Calculated properties

Task: estimate the DFT-PBEsol result for Cs4CdHgTe4 in I222.
Answer: mean electron effective mass 0.27 m_e

Task: estimate the PET-OMat-S (machine-learned potential) result for the (001) surface of Ti2Te in C2/m (9.4 Å film).
Answer: surface energy 0.38 J/m2

Q: What does DFT-PBEsol give for the neutral point defect Vac_Au (site 1 of 4) in Au4Ga3Sn3 in P3m1 (40-atom cell, from the pure elements) (remark: doubtful)?
A: The formation energy is 0.59 eV.

Q: What does DFT (LDA) give for the (010) facet of CaP4 in P21/c (7.7 Å film)?
A: The calculated smallest direct gap is 0.850 eV.